Computed values

[r²SCAN+rVV10] VBa₃BS₇ [Pnma, No. 62]: b-axis hole effective mass = 0.46 m₀, hole effective mass along the a axis = 11 m₀, hole effective mass along c = 11 m₀
[r²SCAN+U] V(CO₃)₂ (vanadium(IV) carbonate) [I-42d, No. 122]: m_h* (ab plane) = 20 m₀, hole effective mass along c = 17 m₀
[r²SCAN+rVV10] C₁₁H₁₀O₂ [P-1, No. 2]: b-axis hole effective mass = 2.1 m₀
[r2SCAN] Ta₂Sn₂Pb₄O₁₃ [Imm2, No. 44]: hole effective mass along the a axis = 0.75 m₀, b-axis hole effective mass = 5.8 m₀, hole effective mass along c = 16 m₀
[r2SCAN] U₂AcK₃O₉ [P-3m1, No. 164]: m_h* (ab plane) = 1.1 m₀, hole effective mass along c = 0.97 m₀
[r²SCAN+rVV10] C10H8CoN6O4S2 [P-1]: hole effective mass along [11−1] = 0.77 m₀, hole effective mass along a direction 7° from [101] = 17 m₀
[r²SCAN+rVV10] NpSc₂Cs₃S₆ [C2/m, No. 12]: hole effective mass along the a axis = 2.5 m₀, b-axis hole effective mass = 4.0 m₀
[r2SCAN] Cu₄I₂BrCl [I-42m, No. 121]: m_h* (ab plane) = 1.2 m₀, hole effective mass along c = 1.3 m₀
[r²SCAN+U] NaV2O4 [Pmmn]: hole effective mass along c = 0.80 m₀, hole effective mass along the a axis = 2.9 m₀, b-axis hole effective mass = 6.0 m₀
[r2SCAN] BiYSr₂O₆ [C2/m, No. 12]: valence-band hole effective mass at an angle of 14° to a = 1.5 m₀, effective mass of holes at 14° to the ab-plane normal = 3.1 m₀, b-axis hole effective mass = 4.2 m₀
[r2SCAN] KPbBrF2 [Cmcm]: hole effective mass along the a axis = 2.1 m₀, hole effective mass along c = 2.8 m₀, b-axis hole effective mass = 8.5 m₀
[r2SCAN] TcZnF₆ [P-31c, No. 163]: m_h* (ab plane) = 30 m₀
[r²SCAN+U] NiRhRuO6 [P-31c]: m_h* (ab plane) = 4.8 m₀, hole effective mass along c = 9.9 m₀
[r²SCAN+rVV10] K₂S₂ (potassium disulfide) [P-62m, No. 189]: m_h* (ab plane) = 3.7 m₀, hole effective mass along c = 1.2 m₀
[r²SCAN+rVV10] AmAgRb₂Br₆ [C2/m, No. 12]: b-axis hole effective mass = 0.63 m₀, m_h* (2° from c) = 0.90 m₀, hole effective mass m_h* at 2° from the (100) normal = 5.7 m₀
[r²SCAN+rVV10] YLiI₄ [P2/m, No. 10]: hole effective mass along a direction 16° from [101] = 0.62 m₀, hole effective mass along a direction 15° from [10−1] = 2.0 m₀, b-axis hole effective mass = 7.6 m₀
[r2SCAN] CuInZrSe3 [P21/m]: hole effective mass along a direction 17° from [101] = 0.34 m₀, hole effective mass along a direction 13° from [10−1] = 0.45 m₀, b-axis hole effective mass = 0.67 m₀
[r²SCAN+rVV10] Cs4SrH6 [R-3c]: m_h* (ab plane) = 2.5 m₀, hole effective mass along c = 1.1 m₀
[r²SCAN+rVV10] C14H18Cl2N2 [C2]: hole effective mass along c = 1.8 m₀, effective hole mass m_h along the reciprocal axis a* = 39 m₀, b-axis hole effective mass = 47 m₀
[r2SCAN] Y₄Al₂O₉ (YAM) [P2₁/c, No. 14]: valence-band hole effective mass at an angle of 4° to a = 4.9 m₀, effective mass of holes at 4° to the ab-plane normal = 13 m₀, b-axis hole effective mass = 22 m₀
[r²SCAN+rVV10] Bi₄RuBr₂ [C2/m, No. 12]: b-axis hole effective mass = 1.1 m₀
[r²SCAN+rVV10] AgK₂CsS₂ [Pnnm, No. 58]: hole effective mass along the a axis = 1.6 m₀, b-axis hole effective mass = 1.9 m₀, hole effective mass along c = 16 m₀
[r²SCAN+rVV10] AcTb₃S₆ [P2₁/m, No. 11]: hole effective mass along a direction 4° from [10−1] = 0.35 m₀, b-axis hole effective mass = 1.1 m₀, hole effective mass along a direction 6° from [101] = 1.7 m₀
[r2SCAN] CsCmW₂O₈ [C2/c, No. 15]: hole effective mass along the a axis = 10 m₀, b-axis hole effective mass = 18 m₀, out-of-plane hole effective mass (⊥ ab) = 32 m₀
[r2SCAN] rhombohedral tricalcium silicate: m_h* (ab plane) = 13 m₀, hole effective mass along c = 1.5 m₀
[r²SCAN+rVV10] K2Tb2ZrS6 [C2/m]: b-axis hole effective mass = 0.55 m₀, hole effective mass along the a axis = 0.60 m₀, out-of-plane hole effective mass (⊥ ab) = 13 m₀
[r²SCAN+U] Cd2MnNpO6 [R-3]: m_h* (ab plane) = 1.6 m₀, hole effective mass along c = 1.1 m₀
[r²SCAN+rVV10] CdLiRb₂Br₅ [Cmc2₁, No. 36]: hole effective mass along the a axis = 1.2 m₀, hole effective mass along c = 17 m₀
[r²SCAN+rVV10] C26H34N4 [P-1]: hole effective mass along a direction 10° from [1−10] = 1.3 m₀, valence-band hole effective mass at an angle of 22° to a = 1.5 m₀
[r²SCAN+rVV10] K4Sr2SnP4 [Cc]: effective mass of holes at 5° to the ab-plane normal = 0.46 m₀, b-axis hole effective mass = 3.0 m₀, valence-band hole effective mass at an angle of 5° to a = 4.0 m₀
[r²SCAN+rVV10] C12H16OSe2 [P-1]: effective mass of holes at 8° to the b-axis = 2.4 m₀, effective mass of holes at 16° to the ab-plane normal = 9.1 m₀, valence-band hole effective mass at an angle of 14° to a = 22 m₀
[r²SCAN+rVV10] Sr4P2O [P21/m]: hole effective mass along c = 0.24 m₀, b-axis hole effective mass = 1.9 m₀, effective hole mass m_h along the reciprocal axis a* = 17 m₀